Simulation summary

Calculations on SnCuLu (P6_3mc) (biaxial ε∥ = +0.8%, (10-10) plane) with DFT-r2SCAN yield an electronic DOS in a window of about ±0.2 eV centered on the Fermi energy of 0.129 states/eV per atom, a strain energy per atom of 1.045 meV atom⁻¹ and an average in-plane stress (tensile positive) of 1.311 GPa.
With rev-vdW-DF2, we obtain for Sn4C3Ge (Pmm2) an electronic DOS in a window of about ±0.2 eV centered on the Fermi energy of 0.218 states/eV per atom.
Calculations on V4C3N (Pm-3m) with DFT (LDA) yield an electronic DOS in a window of about ±0.2 eV centered on the Fermi energy of 0.560 states/eV per atom.
With DFT (LDA), we obtain for NbTiMo2N4 (Pmmm) (in the Hf2TiNbN4 lattice) an electronic DOS in a window of about ±0.2 eV centered on the Fermi energy of 0.668 states/eV per atom.
Calculations on a two-dimensional structure of SnVS4 (both in-plane lattice constants changed by -0.75%) with DFT-PBE yield an electronic DOS in a window of about ±0.2 eV centered on the Fermi energy of 0.421 states/eV per atom, a spin polarization P close to the Fermi level of 61.31 %, a largest single-site spin moment (m_max) of 0.747 Bohr magnetons, a strain energy per atom of 1.170 meV atom⁻¹ and an average in-plane stress (tensile positive) of -0.650 N/m.
Calculations on SrAuSi3 (I4mm) with DFT-PBEsol yield an electronic DOS in a window of about ±0.2 eV centered on the Fermi energy of 0.250 states/eV per atom.
With DFT (LDA), we obtain for Cd4SnS3Te2 (I4mm) an electronic DOS in a window of about ±0.2 eV centered on the Fermi energy of 0.186 states/eV per atom.
Calculations on Ge2ZrNbO6 (P4/mmm) with DFT-PBEsol yield an electronic DOS in a window of about ±0.2 eV centered on the Fermi energy of 0.354 states/eV per atom.